Computed values

DFT-HSE06 gives an O vacancy with added 2 H near the interface of Al2O3 on Si(001) (0.2 Å into the amorphous Al2O3 from interface 1, the upper (001) face of Si against Al2O3) (remark: one site in one model; not checked against measurements) a binding energy (positive if bound) relative to 2 separate atoms of interstitial H 6.4 Å into the amorphous Al2O3 (Fermi level at mid-gap of Si) of 0.66 eV and a binding energy (positive if bound) relative to 2 separate atoms of interstitial H 6.4 Å into the amorphous Al2O3 (Fermi level at the CBM of Si) of 1.17 eV.